Calculated properties

Ba3HfTi2O9 (P-3m1) / r2SCAN / density ρ 6.910 g cm⁻³ / average nearest-neighbor distance 2.167 Å / a-axis length 5.728 Å / cell parameter along the c axis 7.021 Å / ⟨dNN⟩ (Ba site, 12-fold coordination) 2.865 Å
Cu2GaAlO4 (P2/m, no. 10) / PBEsol / density ρ 5.723 g cm⁻³ / average nearest-neighbor distance 1.873 Å / a-axis length 5.055 Å / b lattice parameter 2.910 Å / cell parameter along the c axis 5.921 Å / interaxial angle β in the conventional cell 106.5 deg
TaNbGe2Si2 (Cm) / PBEsol / density ρ 8.662 g cm⁻³ / average nearest-neighbor distance 2.686 Å / a-axis length 8.946 Å / b lattice parameter 3.308 Å / cell parameter along the c axis 6.627 Å / interaxial angle β in the conventional cell 111.7 deg
Cd8Se7Te (C2/m, no. 12) / r2SCAN / density ρ 6.901 g cm⁻³ / average nearest-neighbor distance 2.825 Å / a-axis length 14.07 Å / b lattice parameter 8.136 Å / cell parameter along the c axis 7.043 Å / interaxial angle β in the conventional cell 109.5 deg